Simulation summary

Ti3TaAl4 [C2/m] by GGA-PBEsol => electron-phonon resistivity at 300 K 23.2 uOhm cm